DFT results

With PBEsol, we obtain for Si(P) (8-fold site) in alpha-tungsten diphosphide (1 in 24) a density of states within about 0.4 eV of the Fermi level of 0.312 states/eV per atom.
Calculations on Al(Ta) in L12 TaCo₃ (1 in 8) with HSE06 yield a density of states within about 0.4 eV of the Fermi level of 0.279 states/eV per atom.
With TPSS, we obtain for Fe5Co [P-3m1] (remark: doubtful: the cells may be in different spin or electronic states, so their differences needn't come from the stated change) a density of states within about 0.4 eV of the Fermi level of 1.440 states/eV per atom.
With PBEsol, we obtain for neutral Geᵢ in lanthanum gold aluminum germanide La₂Au₃Al₄Ge [P4̄m2, #115] (30-atom cell) a density of states within about 0.4 eV of the Fermi level of 0.317 states/eV per atom.
With vdW-DF3-opt1, we obtain for Mo(Ti) in titanium niobium silicide TiNbSi [P31m, #157] (1 in 9) a density of states within about 0.4 eV of the Fermi level of 0.787 states/eV per atom.
Calculations on a neutral Y vacancy (next to 3 Ca, 12 Mg and 1 Y) in CaMg8Y3 [P3m1] (36-atom cell) with OFR2 yield a density of states within about 0.4 eV of the Fermi level of 0.919 states/eV per atom.
With PBEsol, we obtain for Pt(Al) in B2 ruthenium monoaluminide [Pm3̄m, #221] (1 in 16) a density of states within about 0.4 eV of the Fermi level of 0.795 states/eV per atom.
Calculations on neutral Cu(Pt) (next to 8 Al, 1 Cu and 2 Pt) in Pt₄Cu₂Al₉ intermetallic [P1̄, #2] (30-atom cell) with vdW-DF-cx yield a density of states within about 0.4 eV of the Fermi level of 0.215 states/eV per atom.
Calculations on Mg(Co) in full-Heusler FeCo₂Ge (25% Mg) with HSE06 yield a density of states within about 0.4 eV of the Fermi level of 0.280 states/eV per atom, a spin polarisation near the Fermi level of -25.27 %, a net spin moment of the cell of 10.34 μB and a largest spin moment on one atom of 3.083 μB.
Calculations on neutral v(Al) in CaMgZn₂Al intermetallic [I4̄m2, #119] (25-atom cell) with vdW-DF2 yield a density of states within about 0.4 eV of the Fermi level of 0.511 states/eV per atom.
With r2SCAN, we obtain for a neutral H interstitial in V6MnCo [P4/mmm] (32-atom cell) a density of states within about 0.4 eV of the Fermi level of 0.804 states/eV per atom.
With HSE06, we obtain for Sc(Yb) in ytterbium lead oxide Yb₃PbO [Pm3̄m, #221] (8.33% Sc) a density of states within about 0.4 eV of the Fermi level of 0.190 states/eV per atom.
With OFR2, we obtain for Bi(Hf) in hafnium vanadium sulfide HfVS₄ [P3̄m1, #164] (1 in 6) a density of states within about 0.4 eV of the Fermi level of 0.482 states/eV per atom, a spin polarisation near the Fermi level of 71.51 %, a net spin moment of the cell of 6.134 μB and a largest spin moment on one atom of 1.241 μB.
With r2SCAN, we obtain for a neutral Br vacancy (site 1 of 2) in Rb2WClBr5 [I4mm] (36-atom cell) (remark: doubtful: a missing or small moment may come from starting with too little spin, or none) a density of states within about 0.4 eV of the Fermi level of 0.850 states/eV per atom.
Calculations on Ti(Hf) in MgHfBi intermetallic [I4/mmm, #139] (1 in 10) with HSE12 yield a density of states within about 0.4 eV of the Fermi level of 0.334 states/eV per atom.
Calculations on TaV₃Ir₂Co₄ intermetallic [Amm2, #38] with r2SCAN yield a density of states within about 0.4 eV of the Fermi level of 0.867 states/eV per atom and an energy of mixing from Ta2IrCo2 and V2IrCo2 in the P4/mbm structure of 20.74 meV/atom.
Calculations on NbRh intermetallic [P4/mmm, #123] with r2SCAN yield a density of states within about 0.4 eV of the Fermi level of 0.815 states/eV per atom.
Calculations on a neutral Fe vacancy (site 1 of 3) in Fe5Ga3 [Cmmm] (32-atom cell) with PBEsol yield a density of states within about 0.4 eV of the Fermi level of 0.854 states/eV per atom, a spin polarisation near the Fermi level of -55.97 %, a net spin moment of the cell of 38.14 μB and a largest spin moment on one atom of 2.137 μB.
Calculations on Ir3Ge [I4/mcm] with PBEsol yield a density of states within about 0.4 eV of the Fermi level of 0.624 states/eV per atom.
With r2SCAN, we obtain for Ta₂FeIr₂NiZn₂ [P4̄m2, #115] a density of states within about 0.4 eV of the Fermi level of 0.435 states/eV per atom.
With LDA, we obtain for a neutral U interstitial in UAl3 [Pm-3m] (32-atom cell) a density of states within about 0.4 eV of the Fermi level of 1.528 states/eV per atom, a net spin moment of the cell of 0.011 μB and a largest spin moment on one atom of 1.876 μB.
Calculations on Pb(In) in Pd₇In intermetallic [Fm3̄m, #225] (1 in 4) with r2SCAN yield a density of states within about 0.4 eV of the Fermi level of 1.139 states/eV per atom.
With PBEsol, we obtain for Sn(In) in Y₃IrPdAgIn₃ [P3, #143] (1 in 9) a density of states within about 0.4 eV of the Fermi level of 0.529 states/eV per atom.
With r2SCAN, we obtain for Zr(Sr) in SrPd₄Ag intermetallic [F4̄3m, #216] (1 in 4) a density of states within about 0.4 eV of the Fermi level of 0.614 states/eV per atom.